First-principles data

PbSO [P21212] | MACE-MPA-0 (machine-learned potential) (remark: doubtful: it relaxed to a cell whose proportions differ from the given one's by over 8%) | formation energy -0.6 eV/atom
calcium cadmium copper arsenide Ca₃Cd₂Cu₂As₄ [P3̄m1] | r2SCAN | volume 22 Å³/atom
Mg-Zr compound Mg₃Zr [Cmmm] | PBEsol | formation energy 0.1 eV/atom
scandium tin tantalum oxide ScSn₂TaO₆ [Amm2] | r2SCAN (remark: without LO-TO splitting) | highest zone-center phonon frequency 745 cm-1
strontium nickel silicide SrNi₂Si [R3̄m] | PBEsol | formation energy -0.5 eV/atom
PbHg₂ZnTe₃S [Pmm2] | r2SCAN | volume 34 Å³/atom
MgCd3SSe3 [R3m], -1% biaxial strain in the (0001) plane | PET-OMat-S (machine-learned potential) | lowest optical phonon at the zone centre (negative if imaginary) 29.59 cm⁻¹
strontium ruthenium iridium silicide SrRuIrSi₂ [I4̄m2] | MS-PBEl | volume 18 Å³/atom
MnLi5 [Cmmm] | AM05 (remark: not the ground state) | density of states within about 0.2 eV of the Fermi level 0.726 states/eV per atom | spin polarisation near the Fermi level -38.17 % | largest spin moment on one atom 4.185 μB
ZrVSi₂O₇ [C2] | HSE06 | calculated band gap 2.8 eV
indium aluminum nitride InAlN₂ [R3̄m], external pressure of 3 GPa | r2SCAN0 | calculated smallest direct gap 4.824 eV; vs experiment: Al0.5In0.5N (alloy, wurtzite, P63mc): optical gap = 2.56 eV (film, sputtered on sapphire, degenerate n-type 10^20-10^21 cm-3, Burstein-Moss shifted)
RbTlTe [R3m] | PBEsol (remark: without LO-TO splitting) | highest zone-center phonon frequency 100 cm-1
LaSeCl [Pnma] | SevenNet-l3i5 (machine-learned potential) | volume 26 Å³/atom
W-Al compound WAl₂ [Cmcm] | MS-B86bl | calculated band gap 0.0 eV
CsLiSO₄ [F4̄3m] | HSE06 | formation energy -2.0 eV/atom
LaLiSTe [R-3m], +1.5% biaxial strain in the (10-10) plane | r2SCAN (remark: without LO-TO splitting) | highest zone-center phonon frequency 302 cm-1